At the PBEsol level, Ta<sub>4</sub>WMo<sub>5</sub> in #123 shows an elastic stiffness coefficient c<sub>33</sub> of 443.0 GPa, an elastic stiffness coefficient c<sub>44</sub> of 84.62 GPa, a Poisson's ratio ν<sub>H</sub> in the Hill approximation of 0.320, a longitudinal sound velocity v<sub>l</sub> (polycrystalline) of 5.286 km/s, an isotropic aggregate V<sub>S</sub> of 2.718 km/s and a Debye temperature from elastic constants of 358.4 K.
At the r2SCAN level, the (11-20) Hf<sub>2</sub>NbMoC<sub>4</sub> surface in #160 (film thickness 6.4 Å) shows a work function Φ of 3.64 eV.